First-principles data

4H-silicon carbide, Pd replacing Si, 4H polytype, hexagonal (h) Si site, charge -1, 3 unpaired electrons, no free-carrier scattering, 1e20 defects/cm³, averaged over directions by r2SCAN + T-matrix and Boltzmann transport (remark: this method missed its lab check on dopants that give free carriers; the defect's scattering is probably a little low; leaves out scattering by the defect's spin or reorientation) → relative lowering of the 300 K lattice thermal conductivity 62 %, excess thermal resistivity at room temperature 3.8 m K/kW
wurtzite aluminum nitride (P63mc, no. 186), C replacing N, neutral, 1 unpaired electron, 1e20 defects/cm³, averaged over directions by r2SCAN + T-matrix and Boltzmann transport (remark: this method missed its lab check; leaves out scattering by the defect's spin or reorientation) → relative lowering of the 300 K lattice thermal conductivity 63 %, excess thermal resistivity at room temperature 5.0 m K/kW